r²SCAN+rVV10 gives barium calcium bismuth fluoride (Ba2Ca4Bi3F2) (I4/mmm) a computed energy band gap of 0.00 eV.
DFT-r2SCAN predicts that strontium silver gallium germanide (Sr2AgGa3Ge4) (P-4m2) has a computed energy band gap of 0.00 eV.
DFT-HSE06 predicts that Rb4Ac3InO8 (R-3m) has a computed energy band gap of 2.90 eV.
DFT-HSE06 predicts that Na2SnGe2O6(OH)2 (P-1) has a computed energy band gap of 4.84 eV.
DFT-r2SCAN gives the Y-W-Ir compound Y2WIr3 (P63/mmc) a computed energy band gap of 0.00 eV.
DFT-HSE06 predicts that NH4NbO(C2O4)2·4H2O (P21/m) has a computed energy band gap of 5.19 eV.
DFT-HSE06 predicts that potassium tin oxide (K4SnO3) (Pbca) has a computed energy band gap of 3.03 eV.
DFT-HSE06 predicts that strontium gadolinium oxide (SrGd2O4) (Pnma) has a computed energy band gap of 5.07 eV.
DFT-r2SCAN predicts that the Sc-Zr-Al compound ScZr5Al6 (Immm) has a computed energy band gap of 0.00 eV.
DFT-HSE06 predicts that magnesium chromium fluoride (MgCr2F12) (P-1) has a computed energy band gap of 2.75 eV.
DFT-HSE06 gives niobium rhodium silicide (NbRhSi) (Pnma) a computed energy band gap of 0.00 eV.
r²SCAN+rVV10 predicts that CuSbS2 (copper antimony disulfide) (C2/c) has a computed energy band gap of 1.26 eV. In the lab, CuSbS2 (phase not stated) shows a band gap of 1.55 eV (300 K, indirect, optical absorption).
DFT-HSE06 predicts that SrNiCmO4 (I4mm) has a computed energy band gap of 0.00 eV.
DFT-HSE06 gives KUSe2Cl (P21/m) a computed energy band gap of 2.25 eV.
DFT-r2SCAN gives Pd9SnSb2 (P4/mmm) a computed energy band gap of 0.00 eV.
r²SCAN+rVV10 gives C15H12Br2O (Cc) a computed energy band gap of 3.08 eV.
DFT-HSE06 predicts that cobalt osmium fluoride (CoOs2F12) (P-1) has a computed energy band gap of 3.26 eV.
DFT-HSE06 gives Y2Te3 (yttrium(III) telluride) (C2/c) a computed energy band gap of 1.14 eV.
r²SCAN+rVV10 predicts that Na3P3O9·6H2O (P-1) has a computed energy band gap of 5.72 eV.
GW (G₀W₀@HSE06) predicts that GeSb4Se7 (P-3m1) has a computed energy band gap of 0.52 eV.
DFT-HSE06 gives cobalt manganese niobium selenide (Co2MnNb4Se12) (C2/m) a computed energy band gap of 0.00 eV.
DFT-HSE06 gives barium hafnium fluoride (Ba2HfF8) (Cm) a computed energy band gap of 8.76 eV.
DFT-HSE06 predicts that CsKNa2Se2 (P4mm) has a computed energy band gap of 2.90 eV.
DFT-HSE06 predicts that MoSbOF9 (P21/c) has a computed energy band gap of 5.68 eV.